Simulation summary

Q: What does rev-vdW-DF2 give for the conversion of adsorbed CHCHCCHO and adsorbed oxygen into adsorbed CHCHCCO and adsorbed OH on Ir(100) (remark: this method missed its lab check)?
A: The activation barrier with respect to the separately adsorbed reactants is 1.47 eV.

Q: What does r2SCAN+rVV10//rev-vdW-DF2 give for the reaction MoH2Cp2* + H* → MoH2(Cp)* + CpH* on Mo(110) (remark: the same calculation in rev-vdW-DF2 missed its lab check; an adsorbate's ring lies on the surface, and has nearly left its metal; the saddle is only one stage's, and another may be higher; the barrier may be far too high, as the path may not begin at the reactant's lowest pose; DFT didn't follow the whole path)?
A: The activation barrier with respect to the separately adsorbed reactants is 1.16 eV.

Task: estimate the RPBE//rev-vdW-DF2 result for the reaction Ru(C6H6)(chd)* + O* → Ru(cyclo[CH2CHCHCHCHCH])(C6H6)* + OH* on Ru(10-15) precovered with 5.9 O per nm² (1.69 nm² cell, chd: 1,3-cyclohexadiene) (remark: the layer rearranges into a higher form than its reference, and a lower one may exist; an adsorbate's ring lies on the surface, and has nearly left its metal; the barrier may be far too high, as the path may not begin at the reactant's lowest pose; the search may have missed a lower arrangement of the layer).
Answer: activation barrier with respect to the separately adsorbed reactants 1.91 eV

Task: estimate the optB88-vdW//rev-vdW-DF2 result for the reaction Rh(cod)(Cp)* + H* → Rh(cod)* + CpH* on Rh(111) precovered with 10.2 H per nm² (1.57 nm² cell, cod: 1,5-cyclooctadiene) (remark: the same calculation in rev-vdW-DF2 missed its lab check on clean surfaces' barriers; a lower path may have been missed; only an estimate, as no saddle converged).
Answer: activation barrier with respect to the separately adsorbed reactants 0.86 eV